| crystal | case | theory | remark | result |
|---|---|---|---|---|
| Ge–Ge bond cleavage in the SiGe cluster model GeH(GeH₃)(SiH₃)-GeH₃ by HF₂⁻ in aqueous solution | 1 M etchant, +3 explicit H2O, direct reaction, no adduct formed | LC-ωPBE-D3(BJ)/SMD//B3LYP-D4 | this method missed its lab check; the change with temperature is unreliable; ωB97M-V's barriers for Ge and SiGe are far above those from measured etch rates | log10 of the per-bond transition state theory rate in s⁻¹ at 80 °C in 1 M etchant -13.0 |
| reaction of water with GeH(GeH₃)₂-H (a cluster model for germanium) that breaks the Ge-H bond in aqueous solution | 1 further explicit water, in pure water, direct path with no adduct | LC-ωPBE-D3(BJ)/SMD//B3LYP-D4 | this method missed its lab check; the change with temperature is unreliable; ωB97M-V's barriers for Ge and SiGe are far above those from measured etch rates | log10(k_Eyring/s⁻¹) per bond at 80 °C in pure water -20.9; log10(k_Eyring/s⁻¹) per bond at 160 °C in pure water -15.9 |
| Si–O bond cleavage in the silicon oxynitride cluster model Si(OSiH₃)₂(NH₂)-OSiH₃ by HF in aqueous solution | with 3 extra explicit water molecules and 1 M etchant, via an associative route | r2SCAN-D4/SMD//B3LYP-D4 | this method missed its lab check; the change with temperature is unreliable; probably overstates the barrier, as another protonated group would leave first | log10 of the per-bond transition state theory rate in s⁻¹ at 80 °C in 1 M etchant 7.7 |
| aqueous cleavage of the B-O bond of B(OH)2-OPO(OH)2 (a cluster model of borophosphosilicate glass) by water (helped by H3PO4) | with 3 extra explicit water molecules and 1 M etchant, via an associative route | r2SCAN-D4/SMD//B3LYP-D4 | this method missed its lab check; the change with temperature is unreliable | log10 of the per-bond transition state theory rate in s⁻¹ at 80 °C in 1 M etchant 8.5; log10 of the per-bond transition state theory rate in s⁻¹ at 160 °C in 1 M etchant 8.1 |
| rupture of the Sn–O linkage of Sn(OH)₃–OSi(OH)₃ (a molecular model of tin silicate) on reaction with HCl in water | 3 extra explicit H2O, [preassociated etchant] = 1 M, via initial coordination of the entering group to the metal | r2SCAN-D4/SMD//B3LYP-D4 | this method missed its lab check; the change with temperature is unreliable; the metal has fewer neighbors than in many solids, so may react far more easily than its film; the metal may hold too few waters; ωB97M-V's barriers on metals are below measured ones; forms with a further bridge, which can be much lower, were left out | log10 of the reaction rate per bond in 1/s from the Eyring equation at 80 °C with the preassociated etchant complex at 1 M 5.8 |
| breaking of the Si–O bond in the SiO₂ model compound Si(OH)F₂-OSiH₃ by the HO₂⁻ ion (its O–O bond remaining unbroken) under aqueous conditions | with 3 extra explicit water molecules and 1 M etchant, via an associative route | LC-ωPBE-D3(BJ)/SMD//B3LYP-D4 | this method missed its lab check; the change with temperature is unreliable | log10 of the per-bond transition state theory rate in s⁻¹ at 80 °C in 1 M etchant 0.4 |
| NH₃-assisted hydrolysis of the Si–Si bond in the silicon cluster model Si(SiH₃)F₂-SiH₃ in aqueous solution | with 3 extra explicit water molecules and 1 M etchant, via an associative route | DLPNO-CCSD(T)/CBS//B3LYP-D4 plus ωB97M-V/SMD solvation | this method missed its lab check; the change with temperature is unreliable | log10 of the per-bond transition state theory rate in s⁻¹ at 80 °C in 1 M etchant 4.1 |
| cleavage of the Si–N bond of the silicon nitride cluster model SiF₃-NHSiH₃ by HCl in aqueous solution | reactants plus 3 explicit H2O, preformed etchant complex conc. 1 M, associative mechanism | ωB97M-V/C-PCM//B3LYP-D4 | this method missed its lab check; the change with temperature is unreliable; ωB97M-V's Si-N barriers are far below those from measured etch rates | log10 of the reaction rate per bond in 1/s from the Eyring equation at 80 °C with the preassociated etchant complex at 1 M 2.5 |
| HF attack on SiH₂(OSiH₃)–OSiH₃ (molecular model of hydridosilsesquioxane) in water with cleavage of the Si–O bond | with 3 extra explicit water molecules and 1 M etchant, via an associative route | PBE0-D3(BJ)/SMD//B3LYP-D4 | this method missed its lab check; the change with temperature is unreliable | log10 of the per-bond transition state theory rate in s⁻¹ at 80 °C in 1 M etchant 3.8 |
| HCl-assisted H₂O₂ oxidation of the Si-Si bond of the Si model cluster SiH₂(SiH₃)-SiH₃ in aqueous solution | 3 extra explicit H2O, preassociated etchant at 1 mol/L, concerted oxidation | DLPNO-CCSD(T)/CBS//B3LYP-D4 plus ωB97M-V/SMD solvation | this method missed its lab check; the change with temperature is unreliable | log10 of the reaction rate per bond in 1/s from the Eyring equation at 80 °C with the preassociated etchant complex at 1 M -8.7 |
| reaction in water of the HF₂⁻ anion with the silicon nitride model compound Si(NHSiH₃)(NH₂)₂-NH₂ to break the Si–N bond | with 3 extra explicit water molecules and 1 M etchant, via an associative route | LC-ωPBE-D3(BJ)/SMD//B3LYP-D4 | this method missed its lab check; the change with temperature is unreliable; ωB97M-V's Si-N barriers are far below those from measured etch rates | log10 of the per-bond transition state theory rate in s⁻¹ at 80 °C in 1 M etchant 6.8 |
| aqueous oxidation of the Si-Si bond of Si(SiH3)(PH2)(OH)-SiH3 (a cluster model of silicon with phosphorus) by peracetic acid | 3 extra explicit H2O, [etchant] = 1 M, multistep oxidation pathway | LC-ωPBE-D3(BJ)/SMD//B3LYP-D4 | this method missed its lab check; the change with temperature is unreliable | log10 of the per-bond transition state theory rate in s⁻¹ at 80 °C in 1 M etchant -4.5 |
| B-O bond breaking by acid hydrolysis (H₃O⁺, aqueous) in the B(OH)₂-OB(OH)₂ cluster model of B₂O₃ | with 3 extra explicit water molecules and 1 M etchant, via an associative route | ωB97M-V/C-PCM//B3LYP-D4 | this method missed its lab check; the change with temperature is unreliable; probably too high, as the hydronium must stay beside the bond | log10 of the per-bond transition state theory rate in s⁻¹ at 80 °C in 1 M etchant -0.1; log10 of the per-bond transition state theory rate in s⁻¹ at 160 °C in 1 M etchant 0.4 |
| the aqueous oxidation of the Ge-Si bond of Ge(SiH3)F2-SiH3 (a cluster model of SiGe) by H2O2 | 3 further explicit waters, etchant at 1 mol/L, multistep oxidation | r2SCAN-D4/SMD//B3LYP-D4 | this method missed its lab check; the change with temperature is unreliable; ωB97M-V's barriers for Ge and SiGe are far above those from measured etch rates | log10 of the per-bond transition state theory rate in s⁻¹ at 80 °C in 1 M etchant 4.1 |
| the aqueous cleavage of the Hf-O bond of Hf(OH)3-OHf(OH)3 (a cluster model of HfO2) by acetic acid | 3 further explicit waters, etchant at 1 mol/L, a path on which the metal first binds the new group | ωB97M-V/C-PCM//B3LYP-D4 | this method missed its lab check; the change with temperature is unreliable; the metal has fewer neighbors than in many solids, so may react far more easily than its film; the metal may hold too few waters; ωB97M-V's barriers on metals are below measured ones; forms with a further bridge, which can be much lower, were left out | log10 of the per-bond transition state theory rate in s⁻¹ at 80 °C in 1 M etchant 2.4 |
| Si-N bond breaking by H2O (H₂SO₄-assisted, aqueous, Si3N4 cluster model Si(NH₂)₃-NHSiH₃) | reactants plus 3 explicit H2O, preformed etchant complex conc. 1 M, associative mechanism | r2SCAN-D4/SMD//B3LYP-D4 | this method missed its lab check; the change with temperature is unreliable; probably overstates the barrier, as another protonated group would leave first; another path, with a much lower barrier, may be taken instead; ωB97M-V's Si-N barriers are far below those from measured etch rates | log10 of the reaction rate per bond in 1/s from the Eyring equation at 80 °C with the preassociated etchant complex at 1 M 7.0; log10 of the reaction rate per bond in 1/s from the Eyring equation at 160 °C with the preassociated etchant complex at 1 M 8.0 |
| Si-O bond breaking by H₂SO₄(aq) in SiO₂ modeled as a Si(OSiH₃)₂(OH)-OSiH₃ cluster | reactants plus 3 explicit H2O, preformed etchant complex conc. 1 M, associative mechanism | LC-ωPBE-D3(BJ)/SMD//B3LYP-D4 | this method missed its lab check; the change with temperature is unreliable | log10 of the reaction rate per bond in 1/s from the Eyring equation at 80 °C with the preassociated etchant complex at 1 M 0.9; log10 of the reaction rate per bond in 1/s from the Eyring equation at 160 °C with the preassociated etchant complex at 1 M 1.2 |
| Ge–H bond-breaking reaction between the HF₂⁻ anion and the Ge model cluster GeH(GeH₃)(OH)-H with water as solvent | 1 M etchant, +3 explicit H2O, direct reaction, no adduct formed | r2SCAN-D4/SMD//B3LYP-D4 | this method missed its lab check; the change with temperature is unreliable; ωB97M-V's barriers for Ge and SiGe are far above those from measured etch rates | log10 of the per-bond transition state theory rate in s⁻¹ at 80 °C in 1 M etchant -3.3 |
| aqueous-phase reaction of HF with Si(OH)₂F-SiH₃ (Si cluster model) that breaks the Si-Si bond | with 3 extra explicit water molecules and 1 M etchant, via an associative route | r2SCAN-D4/SMD//B3LYP-D4 | this method missed its lab check; the change with temperature is unreliable | log10 of the per-bond transition state theory rate in s⁻¹ at 80 °C in 1 M etchant 0.1 |
| Si-N bond breaking by H2O (H₃PO₄-assisted, aqueous, Si3N4 cluster model Si(NH₂)₂(OH)-N(SiH₃)₂) | with 3 extra explicit water molecules and 1 M etchant, via an associative route | LC-ωPBE-D3(BJ)/SMD//B3LYP-D4 | this method missed its lab check; the change with temperature is unreliable; probably overstates the barrier, as another protonated group would leave first; ωB97M-V's Si-N barriers are far below those from measured etch rates | log10 of the per-bond transition state theory rate in s⁻¹ at 80 °C in 1 M etchant 3.3; log10 of the per-bond transition state theory rate in s⁻¹ at 160 °C in 1 M etchant 5.0 |
| aqueous cleavage of the Si-N bond of Si(SiH3)(NH2)2-NHSiH3 (a cluster model of silicon-rich nitride) by HF with H3O⁺ | reactants plus 3 explicit H2O, preformed etchant complex conc. 1 M, associative mechanism | LC-ωPBE-D3(BJ)/SMD//B3LYP-D4 | this method missed its lab check; the change with temperature is unreliable; probably overstates the barrier, as another protonated group would leave first; ωB97M-V's Si-N barriers are far below those from measured etch rates | log10 of the reaction rate per bond in 1/s from the Eyring equation at 80 °C with the preassociated etchant complex at 1 M 8.1 |
| Si–Ge bond oxidation by peracetic acid (PAA) in water for the Si(OSiH₃)₃-GeH₃ cluster model of SiGe beneath its native oxide | 3 extra explicit H2O, [etchant] = 1 M, multistep oxidation pathway | ωB97M-V/C-PCM//B3LYP-D4 | this method missed its lab check; the change with temperature is unreliable; ωB97M-V's barriers for Ge and SiGe are far above those from measured etch rates | log10 of the per-bond transition state theory rate in s⁻¹ at 80 °C in 1 M etchant -4.0 |
| aqueous reaction Si(NH₂)₃-NHSiF₃ + F⁻ (Si–N cleavage, SiN_x cluster model) | with 3 extra explicit water molecules and 1 M etchant, via an associative route | r2SCAN-D4/SMD//B3LYP-D4 | this method missed its lab check; the change with temperature is unreliable; ωB97M-V's Si-N barriers are far below those from measured etch rates | log10 of the per-bond transition state theory rate in s⁻¹ at 80 °C in 1 M etchant 0.8 |
| aqueous cleavage of the Si-N bond of Si(OSi(OH)3)(OH)2-NHSiH3 (a cluster model of nitride with silica on it) by acid hydrolysis with H3O⁺ | with 3 extra explicit water molecules and 1 M etchant, via an associative route | ωB97M-V/C-PCM//B3LYP-D4 | this method missed its lab check; the change with temperature is unreliable; ωB97M-V's Si-N barriers are far below those from measured etch rates | log10 of the per-bond transition state theory rate in s⁻¹ at 80 °C in 1 M etchant 5.7; log10 of the per-bond transition state theory rate in s⁻¹ at 160 °C in 1 M etchant 4.7 |
| Hf-O bond breaking by HBr(aq) in HfO₂ modeled as a Hf(OH)₃-OHf(OH)₃ cluster | 3 extra explicit H2O, [preassociated etchant] = 1 M, via initial coordination of the entering group to the metal | r2SCAN-D4/SMD//B3LYP-D4 | this method missed its lab check; the change with temperature is unreliable; the metal has fewer neighbors than in many solids, so may react far more easily than its film; the metal may hold too few waters; ωB97M-V's barriers on metals are below measured ones; forms with a further bridge, which can be much lower, were left out | log10 of the reaction rate per bond in 1/s from the Eyring equation at 80 °C with the preassociated etchant complex at 1 M 5.3 |
| the aqueous cleavage of the In-N bond of [In(OH)3-NH2]⁻ (a cluster model of InN in an alkali) by HF2⁻ | 3 further explicit waters, etchant at 1 mol/L, a path on which the metal first binds the new group | r2SCAN-D4/SMD//B3LYP-D4 | this method missed its lab check; the change with temperature is unreliable; continuum solvation is poor at so high a charge; the metal has fewer neighbors than in many solids, so may react far more easily than its film; the metal may hold too few waters; ωB97M-V's barriers on metals are below measured ones | log10 of the per-bond transition state theory rate in s⁻¹ at 80 °C in 1 M etchant 8.4 |
| aqueous oxidation of the Si-H bond of Si(OSiH3)3-H (a cluster model of silicon's native oxide) by HOCl | 3 extra explicit H2O, [etchant] = 1 M, multistep oxidation pathway | LC-ωPBE-D3(BJ)/SMD//B3LYP-D4 | this method missed its lab check; the change with temperature is unreliable | log10 of the per-bond transition state theory rate in s⁻¹ at 80 °C in 1 M etchant -9.6 |
| splitting of the silicon–hydrogen bond of Si(SiH₃)₂(OH)–H (a cluster mimicking silicon) by the F⁻ anion in water | with 3 extra explicit water molecules and 1 M etchant, via an associative route | PBE0-D3(BJ)/SMD//B3LYP-D4 | this method missed its lab check; the change with temperature is unreliable | log10 of the per-bond transition state theory rate in s⁻¹ at 80 °C in 1 M etchant -0.3 |
| NH₄⁺-assisted cleavage by F⁻ of the Si–O bond in a SiF₃-OSi(OH)₃ cluster representing SiO₂ in water | reactants plus 3 explicit H2O, preformed etchant complex conc. 1 M, associative mechanism | r2SCAN-D4/SMD//B3LYP-D4 | this method missed its lab check; the change with temperature is unreliable | log10 of the reaction rate per bond in 1/s from the Eyring equation at 80 °C with the preassociated etchant complex at 1 M 8.0 |
| the aqueous cleavage of the In-O bond of [In(OH)3-OSi(OH)3]⁻ (a cluster model of a silicate of In) by F⁻ | 3 further explicit waters, etchant at 1 mol/L, a path on which the metal first binds the new group | r2SCAN-D4/SMD//B3LYP-D4 | this method missed its lab check; the change with temperature is unreliable; continuum solvation is poor at so high a charge; the metal has fewer neighbors than in many solids, so may react far more easily than its film; the metal may hold too few waters; ωB97M-V's barriers on metals are below measured ones; forms with a further bridge, which can be much lower, were left out | log10 of the per-bond transition state theory rate in s⁻¹ at 80 °C in 1 M etchant 7.8 |
| Si-O bond-breaking step in wet etching of a silylated oxide or low-k film by aqueous OH⁻ (cluster model SiF₃-OSi(CH₃)₃) | with 3 extra explicit water molecules and 1 M etchant, via an associative route | r2SCAN-D4/SMD//B3LYP-D4 | this method missed its lab check; the change with temperature is unreliable | log10 of the per-bond transition state theory rate in s⁻¹ at 80 °C in 1 M etchant 3.3 |
| Si-O cleavage by aqueous acetic acid in a Si(OSiH₃)₃-OH cluster representing SiO₂ | with 3 extra explicit water molecules and 1 M etchant, via an associative route | ωB97M-V/C-PCM//B3LYP-D4 | this method missed its lab check; the change with temperature is unreliable | log10 of the per-bond transition state theory rate in s⁻¹ at 80 °C in 1 M etchant 1.3 |